DFT results

| Compound | Space group | Case | Theory | Result |
|---|---|---|---|---|
| RuAsO4 | I4_1md | - | PBEsol+DMFT | largest screened d-shell local moment in the paramagnetic phase 0.803 Bohr magnetons; largest instantaneous d-electron local moment 1.468 Bohr magnetons |
| BaCdIn3 | I-4m2 | under uniaxial strain of -2% in the [100] direction | HISS | average volume per atom 28.9 Å³/atom |
| ZrCu2Ga | Fm-3m | under uniaxial strain of -0.75% in the [111] direction | SevenNet-0 (machine-learned potential) | energy difference ΔE with respect to the unstrained lattice -0.001 meV per atom; stress along the uniaxial loading direction (positive for tension) 0.005 GPa |
| Ge2Sn7C | R3m | - | DFT-r2SCAN | average volume per atom 28.8 Å³/atom |
| BaSr2MgAg2 | I4mm | - | PET-MAD-S 1.6 (machine-learned potential) | arithmetic mean of the Voigt and Reuss shear moduli 13.33 GPa; isotropic Young's modulus in the Voigt–Reuss–Hill (VRH) scheme 34.21 GPa; ω_max(Γ) of the simulation cell 166.1 cm⁻¹; ΔE_mix vs. P4/mmm Ba3MgAg2 and P4/mmm Sr3MgAg2 7.086 meV per atom; Poisson's ratio (Voigt–Reuss–Hill average) 0.283; polycrystalline longitudinal sound velocity 3.091 km/s |
| PtNiSi | P4_2/mmc | - | DFT-PBEsol | formation energy per atom -0.58 eV per atom |
| Al3BP3Sb | P3m1 | - | DFT (LDA) | electronic density of states near the Fermi level (within about 0.2 eV) 0.151 states/eV per atom |
| HfTiSi | P4/nmm | uniaxially strained by +2.4% along [110], zero transverse strain | HISS | electronic density of states near the Fermi level (within about 0.2 eV) 0.519 states/eV per atom; energy difference ΔE with respect to the unstrained lattice 6.311 meV per atom; stress along the uniaxial loading direction (positive for tension) 5.297 GPa |
| Y4AsBiSb2 | Cmmm | -3.6% (001) biaxial strain | DFT-HSE06 | electronic density of states near the Fermi level (within about 0.2 eV) 0.096 states/eV per atom; energy difference ΔE with respect to the unstrained lattice 32.64 meV per atom; avg. in-plane stress (+ = tension) -5.390 GPa |
| CsFeF6 | R-3m | - | DFT-PBEsol | second-order elastic constant C44 2.79 GPa; Poisson's ratio (Voigt–Reuss–Hill average) 0.325; polycrystalline longitudinal sound velocity 2.360 km/s; speed of sound (shear waves, polycrystal) 1.203 km/s; Debye temperature from elastic constants 155.0 K |
| Ga4PAs2Sb | I-4 | under uniaxial strain of -3% in the [110] direction | DFT-r2SCAN | energy difference ΔE with respect to the unstrained lattice 8.255 meV per atom; stress along the uniaxial loading direction (positive for tension) -3.819 GPa |
| SrLaPSe | R3m | -0.8% biaxial strain in the (0001) plane | PET-MAD-S 1.6 (machine-learned potential) | energy difference ΔE with respect to the unstrained lattice 1.120 meV per atom; avg. in-plane stress (+ = tension) -0.777 GPa |